Within r²SCAN shifted to the HSE06 gap, palladium uranium sulfide (Pd2US4) in #88 is found to have a calculated onset above band gap of 0.01 eV, an onset of direct absorption at 10 per μm of 1.80 eV, a direct absorption at 589 nm of 6.4 per μm and an efficiency of an ideal solar cell 0.5 μm thick by direct absorption of 30.8 %.

copper indium gallium selenide (CuInGa4Se8) in #111 was studied in r²SCAN+rVV10, where its bulk over shear modulus equals 1.86, its longitudinal sound speed equals 3.89 km/s, its transverse sound speed equals 2.18 km/s, its mean sound speed equals 2.42 km/s, its Debye temperature equals 250 K and its minimum lattice thermal conductivity equals 0.55 W/(m K).

Mg2Co3O8 in P63mc was studied in HSE06, where its calculated band gap equals 2.30 eV.

Within r2SCAN, BaCePd2As2 in P-3m1 is found to have a net magnetic moment of 0.00 μB/atom.

Ca4RhAu3 intermetallic in #166 was studied in r2SCAN, where its resistivity times mean free path along worst axis equals 12.5 ×10⁻¹⁶ Ω m².

Within r²SCAN+U, β-Cu5O2(SeO3)2Cl2 is found to have a mean Bader basin volume (Cu) of 10.8 Å³, a mean Bader basin volume (Se) of 15.3 Å³, a mean Bader basin volume (Cl) of 27.3 Å³ and a mean Bader basin volume (O) of 12.9 Å³.

Within r²SCAN+U, F7 Fe5 O3 in #5 is found to have an electrons per atom (filled shells, Fe 3d) of 5.8, a band centre from the valence band top (filled shells, Fe 3d) of -5.55 eV, an electrons per atom (filled shells, O 2p) of 5.2, a band centre from the valence band top (filled shells, O 2p) of -3.72 eV, an electrons per atom (filled shells, F 2p) of 5.7 and a band centre from the valence band top (filled shells, F 2p) of -5.75 eV.

Within r2SCAN, Li2 O7 P2 Sn1 in #2 is found to have a hole mass (at 9° from b) of 4.3 m_e, a hole mass (at 11° from the normal to the ab plane) of 20 m_e and a hole mass (at 12° from the normal to the bc plane) of 31 m_e.

lanthanum hafnium nitride (LaHf2N3) in #164 was studied in r2SCAN, where its electrons per atom (filled shells, N 2p) equals 4.1 and its band centre from the Fermi level (filled shells, N 2p) equals -4.67 eV.

Within r2SCAN, PdAl in R-3 is found to have a formation energy of -0.92 eV/atom. As measured, PdAl (phase not stated) has a formation enthalpy of -180 kJ/mol.

Within r2SCAN, MnIr2 intermetallic in #8 is found to have a states at Fermi level with spin-orbit coupling of 0.67 per eV per atom and a cohesive energy with spin-orbit coupling of 5.62 eV/atom.

CuAg8Zn2 in C2/m was studied in r2SCAN, where its reflectance (450 nm) equals 67 %, its reflectance (550 nm) equals 89 %, its reflectance (633 nm) equals 94 % and its reflectance (650 nm) equals 94 %.